First-principles data

* CoFeN2 (P-4m2), +2.4% biaxial strain in the (001) plane: DFT (PBEsol) unit-cell edge length a 3.028 Å, c-axis length 4.074 Å, theoretical density 6.348 g/cm3, mean nearest-neighbour distance 1.818 Å, minimum first-shell distance around Fe 1.811 Å, longest Fe–neighbour distance in the first coordination sphere 1.811 Å
* rutile TiO2 (P42/mnm), -1.5% biaxial strain in the (001) plane: DFT (PBE) unit-cell edge length a 4.576 Å, c-axis length 2.995 Å, theoretical density 4.229 g/cm3, mean nearest-neighbour distance 1.961 Å, minimum first-shell distance around O 1.961 Å, longest O–neighbour distance in the first coordination sphere 1.970 Å; vs measured: unstrained TiO2 (rutile, P42/mnm): a = 4.584, c = 2.953 Å, density = 4.2 g/cm³ (293 K)
* Fe2CoPtNi4 (Pmmm): DFT (PBEsol) unit-cell edge length a 3.559 Å, lattice parameter b 3.594 Å, c-axis length 7.040 Å, theoretical density 11.07 g/cm3, mean nearest-neighbour distance 2.466 Å
* Ba2ZrTiO6 (P4/mmm), biaxial ε∥ = -3%, (110) plane: DFT (PBE) unit-cell edge length a 5.796 Å, c-axis length 4.025 Å, theoretical density 6.267 g/cm3, mean nearest-neighbour distance 2.160 Å, minimum first-shell distance around Ba 2.835 Å, longest Ba–neighbour distance in the first coordination sphere 2.910 Å
* In2AlAs3 (Pm), +1.2% uniaxial strain along [100]: DFT (r2SCAN) unit-cell edge length a 7.387 Å, lattice parameter b 4.196 Å, c-axis length 10.30 Å, theoretical density 5.010 g/cm3, mean nearest-neighbour distance 2.538 Å, minimum first-shell distance around In 2.604 Å
* ordered Sb2Se0.5Te2.5 (P1): r2SCAN+D3(BJ) unit-cell edge length a 4.238 Å, lattice parameter b 7.338 Å, c-axis length 10.51 Å, theoretical density 6.289 g/cm3, mean nearest-neighbour distance 2.954 Å, minimum first-shell distance around Se 2.760 Å
* AgIn2Sn2 (I4/mmm), +2% uniaxial deformation along [110]: DFT (PBEsol) unit-cell edge length a 3.264 Å, c-axis length 22.63 Å, theoretical density 7.924 g/cm3, mean nearest-neighbour distance 3.109 Å, minimum first-shell distance around In 3.264 Å, longest In–neighbour distance in the first coordination sphere 3.407 Å
* ordered In0.5Al0.5Sb (R3m), external pressure of 0.5 GPa: DFT (PBE) unit-cell edge length a 4.528 Å, c-axis length 22.20 Å, theoretical density 4.871 g/cm3, mean nearest-neighbour distance 2.729 Å, minimum first-shell distance around Al 2.682 Å, longest Al–neighbour distance in the first coordination sphere 2.740 Å